First-principles data

RhCo2Ni8 (space group C2/m) (-2.4% biaxial strain in the (010) plane) was studied in PBEsol, where its unit-cell edge length a equals 12.35 Å, its unit-cell parameter b equals 3.586 Å, its unit-cell edge length c equals 5.400 Å, its density ρ equals 9.928 g/cc, its average nearest-neighbor distance equals 2.382 Å and its minimum distance from Ni to its nearest neighbors equals 2.362 Å.

Within PBEsol, MnFe (space group R-3m) (remark: not the ground state; doubtful) is found to have a cell volume per atom of 10.2 A^3/atom.

Within rev-vdW-DF2, Bi6S2Te7 (space group C2/m) (-1.5% biaxial strain in the (100) plane) is found to have a theoretical bandgap of 0.28 eV.

BaSrH2Br4 (space group Pm) was studied in PBE0, where its theoretical bandgap equals 6.61 eV.

Within r2SCAN, Cr3NiP4 (space group Cc) (remark: doubtful: it includes the strain energy of another functional's geometry) is found to have an energy relative to the Pm ordering of 25.47 meV atom⁻¹.

GaInB5Sb7 (space group R3m) was studied in PET-OMat-S (machine-learned potential), where its formation energy from the elements equals 0.39 eV/atom.

Within rev-vdW-DF2+SOC, Al3NiFe2 (space group P4/mmm) is found to have a theoretical bandgap of 0.00 eV.

AlSb (space group Pa-3) was studied in r2SCAN, where its bulk elastic modulus equals 55 GPa. Measurements on AlSb (zincblende, F-43m) find a bulk modulus of 58.2 GPa.

SnGa2Rh2 (space group P-3m1) was studied in HISS, where its density of states within about 0.2 eV of the Fermi energy equals 0.310 states/eV per atom.

Within r2SCAN, InNi3Mg4 (space group P4/mmm) (on the lattice of Mg4Pd3In) is found to have a density of states within about 0.2 eV of the Fermi energy of 0.534 states/eV per atom.

wurtzite MgSe (space group P6_3mc) (-1.5% uniaxial strain along [1-100]) was studied in GW (G0W0@PBE), where its theoretical smallest valence-to-conduction band gap at the same k-point equals 4.189 eV. When unstrained MgSe (zincblende, F-43m) is measured, the band gap is 4.0 eV.

Within HSE06+D3, α-oxygen (O) (started as C2/c) is found to have a maximum local spin moment of 0.830 Bohr magnetons and an energy per atom referenced to the C2/m structure of -1.89 meV atom⁻¹.